Calculated properties

With optB88-vdW, we obtain for tetragonal Be12Au [#139] a near-Fermi-level density of states (DOS, window half-width ≈ 0.4 eV) of 0.233 states/eV per atom.
Calculations on a neutral rhodium antisite on the zinc site (Rh_Zn) in cubic RhZnSn [#216] (cell size N_atoms = 24) with r2SCAN yield a near-Fermi-level density of states (DOS, window half-width ≈ 0.4 eV) of 0.527 states/eV per atom.
Calculations on a tantalum atom occupying an yttrium lattice site (Ta_Y) (14-fold site) in hexagonal Y5Ir3 [#193] (on 1 of 20 sublattice sites) with HISS yield a near-Fermi-level density of states (DOS, window half-width ≈ 0.4 eV) of 0.573 states/eV per atom.
With HSE12s, we obtain for a cobalt atom occupying a manganese lattice site (Co_Mn) in tetragonal MnGaGe [#129] (on 1 of 8 sublattice sites) a near-Fermi-level density of states (DOS, window half-width ≈ 0.4 eV) of 0.254 states/eV per atom, a degree of spin polarisation around E_F of -4.45 %, a total magnetic moment per cell of 28.16 Bohr magnetons and a maximum local spin moment of 4.098 Bohr magnetons.
Calculations on a neutral carbon vacancy (V_C) in monoclinic Hf8C2N3 [#12] (cell size N_atoms = 26) with optPBE-vdW yield a near-Fermi-level density of states (DOS, window half-width ≈ 0.4 eV) of 0.490 states/eV per atom.
With OFR2, we obtain for Br substituting for Te (site 4 of 4) in Sn4AsTe7 [P-3m1] (1 in 21) a near-Fermi-level density of states (DOS, window half-width ≈ 0.4 eV) of 0.412 states/eV per atom.
With r2SCAN, we obtain for triclinic V2Se3 [#2] (remark: not the ground state) a near-Fermi-level density of states (DOS, window half-width ≈ 0.4 eV) of 0.326 states/eV per atom, a degree of spin polarisation around E_F of 95.86 % and a maximum local spin moment of 2.117 Bohr magnetons.
Calculations on orthorhombic FeCoSi [#62] with HISS yield a near-Fermi-level density of states (DOS, window half-width ≈ 0.4 eV) of 0.225 states/eV per atom, a degree of spin polarisation around E_F of -9.39 % and a maximum local spin moment of 3.010 Bohr magnetons.
Calculations on a vanadium atom occupying a tungsten lattice site in tetragonal WTi3C4 [#139] (on 1 of 4 sublattice sites) with TM yield a near-Fermi-level density of states (DOS, window half-width ≈ 0.4 eV) of 0.303 states/eV per atom.
With PBEsol, we obtain for an iron atom occupying a gallium lattice site (Fe_Ga) in cubic Mo4GaSe8 (on 1 of 4 sublattice sites) a near-Fermi-level density of states (DOS, window half-width ≈ 0.4 eV) of 0.583 states/eV per atom, a degree of spin polarisation around E_F of 1.03 %, a total magnetic moment per cell of 1.201 Bohr magnetons and a maximum local spin moment of 3.164 Bohr magnetons.
Calculations on a nickel atom occupying an iron lattice site (Ni_Fe) in hexagonal Fe3Ge (16.7% Ni-doped) with MS0 yield a near-Fermi-level density of states (DOS, window half-width ≈ 0.4 eV) of 0.545 states/eV per atom, a degree of spin polarisation around E_F of -8.86 %, a total magnetic moment per cell of 12.46 Bohr magnetons and a maximum local spin moment of 2.578 Bohr magnetons.
With r2SCAN, we obtain for a neutral tin vacancy (V_Sn) (site 1 of 3) in trigonal TiSn3NbS10 [#156] (cell size N_atoms = 45) a near-Fermi-level density of states (DOS, window half-width ≈ 0.4 eV) of 0.419 states/eV per atom.
With HSE06, we obtain for a boron atom occupying a carbon lattice site (B_C) in trigonal Mg2Ti4CN [#164] (on 1 of 4 sublattice sites) a near-Fermi-level density of states (DOS, window half-width ≈ 0.4 eV) of 0.463 states/eV per atom.
Calculations on a neutral strontium vacancy (V_Sr) in rhombohedral SrY2Al9 [#166] (cell size N_atoms = 48) with HSE06 yield a near-Fermi-level density of states (DOS, window half-width ≈ 0.4 eV) of 0.364 states/eV per atom.
With PBEsol, we obtain for a nickel atom occupying a cobalt lattice site (Ni_Co) in B2 CoAl [#221] (on 1 of 16 sublattice sites) a near-Fermi-level density of states (DOS, window half-width ≈ 0.4 eV) of 0.536 states/eV per atom.
Calculations on orthorhombic TaNb5As3P3 [#44] with PBEsol yield a near-Fermi-level density of states (DOS, window half-width ≈ 0.4 eV) of 0.264 states/eV per atom.